DFT results

According to transition-state theory with Eckart tunneling on r2SCAN-D4//ωB97X-D3(BJ), the reaction of Ti(CH3)Cl3 with H2O2 to form Ti(OOH)Cl3 and CH4 in the gas phase (remark: the same calculation in ωB97M-V missed its lab check on rates) has a log10 of the high-pressure-limit rate constant (cm³ molecule⁻¹ s⁻¹) at 100 °C of -15.8, a log10 of the high-pressure-limit rate constant (cm³ molecule⁻¹ s⁻¹) at 200 °C of -15.7, a log10 of the high-pressure-limit rate constant (cm³ molecule⁻¹ s⁻¹) at 300 °C of -15.6 and a log10 of the high-pressure-limit rate constant (cm³ molecule⁻¹ s⁻¹) at 400 °C of -15.4.
At the transition-state theory with Eckart tunneling on PBE0-D3(BJ)//ωB97X-D3(BJ) level, the vapor-phase conversion of Al(C2H5)2Cl and Zn(C2H5)2 into Al(C2H5)3 and Zn(C2H5)Cl by exchange of ligands (remark: not checked against measurements; overstated, as the saddle lies below the reactants) shows a log10 of the high-pressure-limit rate constant (cm³ molecule⁻¹ s⁻¹) at 100 °C of -14.1, a log10 of the high-pressure-limit rate constant (cm³ molecule⁻¹ s⁻¹) at 200 °C of -14.4, a log10 of the high-pressure-limit rate constant (cm³ molecule⁻¹ s⁻¹) at 300 °C of -14.6 and a log10 of the high-pressure-limit rate constant (cm³ molecule⁻¹ s⁻¹) at 400 °C of -14.7.
At the transition-state theory with Eckart tunneling on PBE0-D3(BJ)//ωB97X-D3(BJ) level, Rh(Me-amd)(CO)2(g) + PH3(g) → Rh(PH2)(CO)2(g) + HMe-amd(g) (HMe-amd: N,N'-dimethylacetamidine, Me-amd: N,N'-dimethylacetamidinate) (remark: the same calculation in ωB97M-V missed its lab check on rates) shows a log10 of the high-pressure-limit rate constant (cm³ molecule⁻¹ s⁻¹) at 100 °C of -18.1, a log10 of the high-pressure-limit rate constant (cm³ molecule⁻¹ s⁻¹) at 200 °C of -16.5, a log10 of the high-pressure-limit rate constant (cm³ molecule⁻¹ s⁻¹) at 300 °C of -16.0 and a log10 of the high-pressure-limit rate constant (cm³ molecule⁻¹ s⁻¹) at 400 °C of -15.6.
According to transition-state theory with Eckart tunneling on r2SCAN-D4//ωB97X-D3(BJ), the gas-phase addition WOF4 + HBr → W(OH)BrF4 (remark: not checked against measurements; may be far slower at low pressure) has a log10 of the high-pressure-limit rate constant (cm³ molecule⁻¹ s⁻¹) at 100 °C of -22.1, a log10 of the high-pressure-limit rate constant (cm³ molecule⁻¹ s⁻¹) at 200 °C of -20.2, a log10 of the high-pressure-limit rate constant (cm³ molecule⁻¹ s⁻¹) at 300 °C of -19.0 and a log10 of the high-pressure-limit rate constant (cm³ molecule⁻¹ s⁻¹) at 400 °C of -18.0.
At the transition-state theory with Eckart tunneling on r2SCAN-D4//ωB97X-D3(BJ) level, the reaction of SiF(OCH3)3 with CH3OH to form Si(OCH3)4 and HF in the gas phase (remark: the same calculation in ωB97M-V missed its lab check on rates) shows a log10 of the high-pressure-limit rate constant (cm³ molecule⁻¹ s⁻¹) at 100 °C of -27.1, a log10 of the high-pressure-limit rate constant (cm³ molecule⁻¹ s⁻¹) at 200 °C of -24.5, a log10 of the high-pressure-limit rate constant (cm³ molecule⁻¹ s⁻¹) at 300 °C of -22.8 and a log10 of the high-pressure-limit rate constant (cm³ molecule⁻¹ s⁻¹) at 400 °C of -21.6.
According to transition-state theory with Eckart tunneling on PBE0-D3(BJ)//ωB97X-D3(BJ), the gas-phase ligand exchange Rh(CH2CHCH2)3 + Al(N(CH3)2)3 → Rh(CH2CHCH2)2(N(CH3)2) + Al(CH2CHCH2)(N(CH3)2)2 (remark: not checked against measurements; in ωB97M-V at 300 °C it's limited by the products' separation, so only an upper bound) has a log10 of the high-pressure-limit rate constant (cm³ molecule⁻¹ s⁻¹) at 100 °C of -28.7, a log10 of the high-pressure-limit rate constant (cm³ molecule⁻¹ s⁻¹) at 200 °C of -24.3, a log10 of the high-pressure-limit rate constant (cm³ molecule⁻¹ s⁻¹) at 300 °C of -21.5 and a log10 of the high-pressure-limit rate constant (cm³ molecule⁻¹ s⁻¹) at 400 °C of -20.0.
At the transition-state theory with Eckart tunneling on r2SCAN-D4//ωB97X-D3(BJ) level, the gas-phase reaction MoCp2 + Si(OOH)(OSiH3)3 → MoH(OOSi(OSiH3)3)Cp2 (second reactant: a molecular model of a hydroperoxide; surface modeled: silica) (remark: not checked against measurements; needs a change of spin, so may be far slower; another path, which needs no crossing of spins, may set the rate) shows a log₁₀ k_∞ at 100 °C (singlet PES, k_∞ in cm³ molec⁻¹ s⁻¹) of -17.3, a log₁₀ k_∞ at 200 °C (singlet PES, k_∞ in cm³ molec⁻¹ s⁻¹) of -17.4, a log₁₀ k_∞ at 300 °C (singlet PES, k_∞ in cm³ molec⁻¹ s⁻¹) of -17.4 and a log₁₀ k_∞ at 400 °C (singlet PES, k_∞ in cm³ molec⁻¹ s⁻¹) of -17.4.
According to transition-state theory with Eckart tunneling on ωB97M-V//ωB97X-D3(BJ), the gas-phase abstraction Ti(CH3)2Cp2 + O → Ti(CH2)(CH3)Cp2 + OH (remark: not checked against measurements) has a log10 of the high-pressure-limit rate constant (cm³ molecule⁻¹ s⁻¹) at 100 °C of -11.7, a log10 of the high-pressure-limit rate constant (cm³ molecule⁻¹ s⁻¹) at 200 °C of -11.8, a log10 of the high-pressure-limit rate constant (cm³ molecule⁻¹ s⁻¹) at 300 °C of -11.8 and a log10 of the high-pressure-limit rate constant (cm³ molecule⁻¹ s⁻¹) at 400 °C of -11.8.